Calculated properties

rigid-ion Morse (force field) predicts that SrSnO3 (strontium tin oxide) [Cmcm, no. 63] (at 7.5 GPa) has an enthalpy relative to the Pm-3m phase of -9.13 meV atom⁻¹.
WC gives SrZrO3 (strontium zirconium oxide) [P4mm, no. 99] (at 5 GPa) (remark: doubtful: it includes the strain energy of another functional's geometry) an enthalpy relative to the Pm-3m phase of -4.31 meV atom⁻¹.
SevenNet-l3i5 (machine-learned potential) predicts that LaAlO3 (lanthanum aluminum oxide) [I4/mcm, no. 140] (at 9 GPa) has an enthalpy relative to the Pm-3m phase of -3.09 meV atom⁻¹.
PET-OMAD-S (machine-learned potential) predicts that Te [Pbam, no. 55] (at 4 GPa) has an enthalpy relative to the Pm-3m phase of -0.93 meV atom⁻¹.